crystal; space group; theory; modulus of rigidity [GPa]; Young modulus [GPa]
BaRu₂Sb₂; I4/mmm, no. 139; r2SCAN+rVV10; 38; 97
Sc₄Hf₈Ta₄C₁₅; P2/m, no. 10; r2SCAN; 177; 422
ScGa₃O₆; Cm, no. 8; r2SCAN; 72; 189
BaAu₂SnSe₄; Pban, no. 50; r2SCAN; 12; 31